DFT results

At the r2SCAN level, RuRhAlGe (F-43m) shows a volume of 13 Å³ per atom.
At the r2SCAN level, hexagonal Zr2Fe12P7 (P-6) shows an absorption cross section per particle volume (C_abs/V) for a small sphere immersed in water, 400 to 700 nm of 11 μm²/μm³ and an absorption cross section per particle volume (C_abs/V) for a small sphere immersed in water, 700 to 1350 nm of 3.5 μm²/μm³.
According to r2SCAN, tetragonal Zr2Pt9Zn (P4/mmm) has a bulk modulus K of 237 GPa.
At the r2SCAN+rVV10 level, Ta2Te3S (P-6m2) shows a net μ_spin (SOC) of 0.24 μB per formula unit.